First-principles data

When SiH3N(CH3)2* → SiH2N(CH3)2* + H* on the Si-terminated NbSi2(10-12) surface with 3.9 N(CH3)2/nm² preadsorbed (slab cell with a surface area of 1.53 nm²) is calculated with harmonic transition-state theory on r2SCAN+rVV10//rev-vdW-DF2 (remark: the same calculation in rev-vdW-DF2 missed its lab check on clean surfaces' barriers; an adsorbed state may be short-lived; the layer rearranges into a higher form than its reference, and a lower one may exist; getting through the layer probably has a higher barrier; no saddle, as the path falls straight to the products; may be too fast, as any rise to the separated fragments isn't counted), the log₁₀ of the forward rate constant k_f (s⁻¹) at 200 °C is 12.2, the log₁₀ of the forward rate constant k_f (s⁻¹) at 300 °C is 11.7 and the log₁₀ of the forward rate constant k_f (s⁻¹) at 400 °C is 11.4. We ran harmonic transition-state theory on rev-vdW-DF2 on the reaction Ru(EtCp)2* → Ru(EtCp)* + (EtCp)* on Al-terminated RuAl(100) precovered with 14.9 Al per nm² (1.61 nm² cell) (remark: this method missed its lab check on clean surfaces' barriers; the barrier may be too high, as the path starts above the reactants' lowest state; the layer is metastable; the path may rise further; only an estimate, as no saddle converged; may be too fast, as any rise to the separated fragments isn't counted) and found that its log₁₀ of the forward rate constant k_f (s⁻¹) at 200 °C is -14.9, its log₁₀ of the forward rate constant k_f (s⁻¹) at 300 °C is -9.9, its log₁₀ of the forward rate constant k_f (s⁻¹) at 400 °C is -6.5 and its log10 of the reaction probability per gas-surface collision at 300 °C is -19.2. We ran harmonic transition-state theory on RPBE//rev-vdW-DF2 on CH3CHC(a) → CH2CHC(a) + H(a) on the Al-terminated (10-11) face of Ni2Al3 and found that its log₁₀ of the forward rate constant k_f (s⁻¹) at 200 °C is 1.7, its log₁₀ of the forward rate constant k_f (s⁻¹) at 300 °C is 3.7, its log₁₀ of the forward rate constant k_f (s⁻¹) at 400 °C is 5.0 and its log₁₀(k_−1/s⁻¹), reverse step, per site with θ = 1 for each reacting adsorbate, T = 300 °C is 3.4. We ran harmonic transition-state theory on r2SCAN+rVV10//rev-vdW-DF2 on decomposition of Al(CH3)Cl2* to AlCl2* + CH3* on D0₂₃-structured (I4/mmm) ZrAl3(110) with Al termination (remark: the same calculation in rev-vdW-DF2 missed its lab check on barriers) and found that its log₁₀ of the forward rate constant k_f (s⁻¹) at 200 °C is 9.1, its log₁₀ of the forward rate constant k_f (s⁻¹) at 300 °C is 9.6, its log₁₀ of the forward rate constant k_f (s⁻¹) at 400 °C is 10.0, its log₁₀(k_−1/s⁻¹), reverse step, per site with θ = 1 for each reacting adsorbate, T = 300 °C is 12.5 and its log10 of the reaction probability per gas-surface collision at 300 °C is 0.0. We ran harmonic transition-state theory on r2SCAN+rVV10//rev-vdW-DF2 on the reaction chd* → cyclo[CH2CHCHCHCHCH]* + H* on Mo(110) precovered with 1.7 PhEt per nm² (1.75 nm² cell, PhEt: ethylbenzene, chd: 1,3-cyclohexadiene) (remark: the same calculation in rev-vdW-DF2 missed its lab check on clean surfaces' barriers; the layer rearranges into a higher form than its reference, and a lower one may exist; the search may have missed a lower arrangement of the layer; may be too fast, as any rise to the separated fragments isn't counted) and found that its log₁₀ of the forward rate constant k_f (s⁻¹) at 200 °C is 10.6, its log₁₀ of the forward rate constant k_f (s⁻¹) at 300 °C is 11.1 and its log₁₀ of the forward rate constant k_f (s⁻¹) at 400 °C is 11.5. When the reaction SiH2I2* → SiH2I* + I* on Ru/Si-terminated CsCl-type RuSi(110) precovered with 12.3 O per nm² (0.97 nm² cell) is calculated with harmonic transition-state theory on rev-vdW-DF2 (remark: this method missed its lab check on clean surfaces' barriers; the surface itself rearranges; the layer rearranges into a lower form than its reference; it may split as it lands; the layer has a lower arrangement that the search missed; counts from the reactant's rearranged layer; the search may have missed a lower arrangement of the layer; may include a further rebuilding of the surface), the log₁₀ of the forward rate constant k_f (s⁻¹) at 200 °C is -2.1, the log₁₀ of the forward rate constant k_f (s⁻¹) at 300 °C is 0.5 and the log₁₀ of the forward rate constant k_f (s⁻¹) at 400 °C is 2.4. When Ir(acac)3(ads) → Ir(CH3C(O)CC(CH3)O)(acac)2(ads) + H(ads) on B-precovered Ir(111) (23.0 B/nm²) (1.61 nm² cell, acac: acetylacetonate) is calculated with harmonic transition-state theory on rev-vdW-DF2 (remark: this method missed its lab check on clean surfaces' barriers; the layer has a lower arrangement that the search missed; the barrier may be too high, as the path starts above the reactants' lowest state; the search may have missed a lower arrangement of the layer; may be too fast, as any rise to the separated fragments isn't counted), the log₁₀ of the forward rate constant k_f (s⁻¹) at 200 °C is -3.1, the log₁₀ of the forward rate constant k_f (s⁻¹) at 300 °C is -0.5, the log₁₀ of the forward rate constant k_f (s⁻¹) at 400 °C is 1.3 and the log10 of the reaction probability per gas-surface collision at 300 °C is -3.6. We ran harmonic transition-state theory on RPBE//rev-vdW-DF2 on the elementary step O2* → 2O* on Rh(111) in the presence of 9.9 CO* per nm² (slab cell with a surface area of 1.01 nm²) (remark: the reactant is unbound in this method, so this means little) and found that its log₁₀ of the forward rate constant k_f (s⁻¹) at 200 °C is 10.8, its log₁₀ of the forward rate constant k_f (s⁻¹) at 300 °C is 11.2 and its log₁₀ of the forward rate constant k_f (s⁻¹) at 400 °C is 11.4.